Computed values

When Ga1 In1 S2 Te2 Zn1 (#1) is calculated with r²SCAN+rVV10, the bulk modulus B_0 is 39 GPa. When Bi1 O3 Sc1 (#62) is calculated with r²SCAN, the bulk modulus B_0 is 98 GPa. We ran r²SCAN on Cu3 O16 P4 Sn1 (#6) and found that its bulk modulus B_0 is 46 GPa. We ran r²SCAN+U on Dy2 Mn1 Ni1 O6 (#14) and found that its bulk modulus B_0 is 198 GPa. We ran r²SCAN on Al9 La3 Zn2 (#71) and found that its bulk modulus B_0 is 74 GPa. When Sc2ZrN2 (R-3m) is calculated with r²SCAN, the bulk modulus B_0 is 138 GPa. When Se4 Ta1 Zr1 (#12) is calculated with r²SCAN+rVV10, the bulk modulus B_0 is 39 GPa. We ran r²SCAN on Al3 Au2 Hf1 Pt1 Zr2 (#38) and found that its bulk modulus B_0 is 155 GPa. We ran r²SCAN on ZrAu2Al2 (P4/nmm) and found that its bulk modulus B_0 is 136 GPa. We ran r²SCAN on Ba2 Pd9 Sr1 (#166) and found that its bulk modulus B_0 is 96 GPa. We ran r²SCAN on Bi2TeO6 (P21/c) and found that its bulk modulus B_0 is 31 GPa. We ran r²SCAN on O3 S1 Zn4 (#121) and found that its bulk modulus B_0 is 126 GPa.